First-principles data

We ran HSE06 on the N_O-V_Ga complex in monoclinic Ga2O3 (remark: N_O–v_Ga can rearrange into a lower defect; v_Ga(+1) can rearrange into a lower defect; the host may rearrange around v_Ga(+1); v_Ga can rearrange into a lower defect) and found that its association energy (positive if bound) for N_O⁺³ + V_Ga⁺¹ ⇌ (N_O-V_Ga)⁺⁴ is 6.85 eV and its association energy (positive if bound) for N_O⁺² + V_Ga⁺¹ ⇌ (N_O-V_Ga)⁺³ is 5.99 eV. When a random alloy of Sc1.8In0.2Si2O7 (C2/m) is calculated with HSE06, the computed band gap is 6.31 eV. We ran r2SCAN on a (0001)-oriented surface of Sr-Ga-Al compound SrGaAl (P-6m2) (a half-occupied layer of Sr termination above GaAl) and found that its outward relaxation of surface Sr atoms relative to the slab center is -0.49 angstrom. When a (100)-oriented surface of zirconium nitride Zr5N2 (C2/c) (Zr termination above N) is calculated with r2SCAN, the outward relaxation of surface Zr atoms relative to the slab center is -0.27 angstrom. We ran r2SCAN on the (103) surface of NdRh2Ge2 (I4/mmm) (ending in Rh over Ge) and found that its isotropic part of the surface stress tensor (positive for tension) is -0.3 N/m. When Na_i in sodium erbium oxide NaErO2 (C2/c) is calculated with HSE06 (remark: further charges may be stable; 4f levels left out), the charge-state transition level (0/+1) referenced to the VBM is 5.84 eV and the charge-state transition level (0/+1) under the CBM is 0.03 eV. We ran r2SCAN+rVV10 with HSE06 band edges on O on As's site in ZnInGeAs3 (Cm) (site 2a at 0.83 0 0.6) and found that its charge-state transition level (0/+1) referenced to the VBM is 0.30 eV and its charge-state transition level (0/+1) under the CBM is 0.00 eV. We ran r2SCAN on a (001)-oriented surface of Ho-Au-Sn compound Ho2Au2Sn (P42/mnm) (2 Ho termination above Au) and found that its electron work function is 3.13 eV.